Cr2HfZrN4 (space group R3m), Ni substituting for Cr (site 1 of 2), 1 in 8 | PBEsol+DMFT | largest paramagnetic-state d-shell local moment at long times: 2.606 Bohr magnetons | maximum short-time (τ = 0) d-shell moment: 2.888 Bohr magnetons
Ag<sub>2</sub>Cu<sub>3</sub> (space group P4<sub>2</sub>/m), Mn<sub>Cu</sub> defect (next to 6 Ag and 6 Cu), 1 of 18 replaced | DFT (LDA) (remark: doubtful: it includes the strain energy of another functional's geometry) | substitution energy: 0.9 eV
NaYIn<sub>2</sub>I<sub>6</sub> (space group R3), neutral V<sub>I</sub> defect (site 1 of 2), 30 atoms per supercell, pure elements as reference | DFT-PBEsol | formation enthalpy: 3.2 eV
(11-20)-oriented Ba<sub>4</sub>N<sub>2</sub>HBr surface (space group R-3m), slab thickness = 4.0 Å | TM | electron affinity: 1.3 eV